Simulation summary

When the (101) surface of K3ZnH5 (I4/mcm) (ending in half a plane of H over H and K) is calculated with r2SCAN, the filled surface states above valence top is 0.83 eV, the empty surface states below conduction bottom is 0.48 eV and the tensile surface stress averaged over directions is 0.0 N/m.